DFT results

Formula; Space group; System; Method; Volume [Å^3/atom]
SmFeCo3B; P6/mmm; -; PBE; 13
scandium niobate (ScNbO4); P-4m2; at 12 gigapascals; PET-OMat-S+D3(BJ) (machine-learned potential); 10